crystal  space group  system  method  remark  result
TaAg  P4/mmm, tetragonal  -  PBEsol  -  density of electronic states g(E) within roughly 0.2 eV on either side of the Fermi level 0.907 states/eV per atom; average Fermi velocity 5.537 10⁵ m/s; G_Hill 45.57 GPa; Young's modulus (Voigt–Reuss–Hill average) 126.0 GPa; single-crystal elastic constant C11 286.9 GPa; single-crystal elastic constant C12 91.02 GPa
stannite-type Cu2HgGeS4  -  +1% equibiaxial strain in (100)  LDA  -  strain energy 1.004 meV/atom; direction-averaged in-plane stress σip (positive for tension) 0.852 GPa
Pd3Co2In2  C2/m, monoclinic  +3% biaxial strain in (100), no Poisson relaxation  r2SCAN  -  calculated energy gap 0.00 eV
Tl2Ni3Se4  Fmmm, orthorhombic  under +2.4% shear between [010] and [100]  HSE12  -  calculated energy gap 1.24 eV
C4MnNSe5  C2/c, monoclinic  -  rVV10  doubtful  electron band mass 1.66 m_e
CrZn  P4/nmm  -  MACE-MPA-0 (machine-learned potential)  -  single-crystal elastic constant C44 62.60 GPa; ν_VRH 0.251; longitudinal wave velocity of the polycrystalline aggregate 4.379 km/s; aggregate shear-wave velocity VS 2.526 km/s; Debye temperature from elastic wave velocities 350.3 K
Ba3CaSn2O9  P-3m1, trigonal  -3% equibiaxial strain in (10-10)  vdW-DF2  -  volume per atom 15.9 Å^3/atom
CsLaOTe  R3m  -  SevenNet-0 (machine-learned potential)  -  lowest zone-center optical phonon frequency (negative if imaginary) 46.32 1/cm
In4Al2N3As3  P3m1  on the lattice of In4Ga2N3As3  HSE06  -  density of electronic states g(E) within roughly 0.4 eV on either side of the Fermi level 0.080 states/eV per atom
HfTi3S8  C2/m, monoclinic  -  HSE06  -  calculated energy gap 0.37 eV
C3H5AuClN  P2_1/m, monoclinic  at 8 GPa  MACE-MPA-0+D3(BJ) (machine-learned potential)  -  volume per atom 9.8 Å^3/atom
HfCo2Sn  Pm-3m, cubic  -  WC  doubtful: it includes the strain energy of another functional's geometry  ΔE relative to the Fm-3m configuration 141.8 meV/atom